Simulation summary

r²SCAN+rVV10 predicts that a single magnesium adatom at a close-packed step of Ag(100) has an energy change on moving from the terrace to the foot of the step of -0.363 eV.
RPBE gives a lone Zr adatom on stepped Pd(111) at the B step (triangular microfacet) (remark: the adatom is metastable, as it's lower once it enters or rearranges the surface; the slab's magnetism may be an artefact) an energy change on moving from the terrace to the foot of the step of -1.151 eV.
r²SCAN+rVV10 predicts that a single hafnium adatom at a close-packed step of Ta(110) (remark: the program warned about an electronic state; the slab's magnetism may be an artefact) has an energy change on moving from the terrace to the foot of the step of -1.254 eV.
PBEsol predicts that an isolated Pt adatom at the A-type step (square microfacet) of Os(0001) has an energy change on moving from the terrace to the foot of the step of -1.423 eV.